DFT results

mBJ gives ordered MnS₀.₅Se₀.₅ (No. 12) (remark: doubtful) an average electron effective mass of 1.60 m0.
r2SCAN+D3(BJ)-ATM predicts that zinc hexafluorostannate (ZnSnF₆) (No. 6) (+1% biaxial strain in the (100) plane) has an average electron effective mass of 0.50 m0.
DFT (PBEsol) predicts that In6P5As (Cm) (-2% uniaxial strain along [001]) has an average electron effective mass of 0.04 m0.
DFT (PBEsol) gives Cs₄ZnCl₆ (No. 229) an average electron effective mass of 0.50 m0.
optB88-vdW gives HfZrCl8 (P2) an average electron effective mass of 4.45 m0.
mBJ gives calcite-type gallium borate an average electron effective mass of 0.55 m0.
GLLB-SC gives In₂Sn₂O₇ (No. 227) an average electron effective mass of 0.23 m0.
DFT (PBE) predicts that tantalum(V) oxide (Ta₂O₅) (No. 12) (-1% biaxial strain in the (100) plane) has an average electron effective mass of 0.78 m0.
DFT (r2SCAN) gives SnWO₅ (No. 6) (+1.6% biaxial strain in the (001) plane) (remark: doubtful) an average electron effective mass of 0.68 m0.
SCAN gives CdPbSTe (No. 160) an average electron effective mass of 0.19 m0.
DFT (PBEsol) predicts that TiSnO₄ (No. 5) has an average electron effective mass of 0.84 m0.
RPBE gives BaMgF₂Cl₂ (No. 8) an average electron effective mass of 0.47 m0.
DFT (r2SCAN) predicts that Ba₃HfTi₂O₉ (No. 123) has an average electron effective mass of 0.69 m0.
DFT (r2SCAN) gives CsBaI3 (Pnma) (-1.5% uniaxial strain along [001]) an average electron effective mass of 0.99 m0.
DFT (PBEsol) gives Sr₂TiSnO₆ (No. 87) (-3% biaxial strain in the (100) plane) (remark: doubtful) an average electron effective mass of 0.74 m0.
DFT (PBE) predicts that In₂GaAl₅N₈ (No. 156) (-0.8% biaxial strain in the (0001) plane) has an average electron effective mass of 0.24 m0.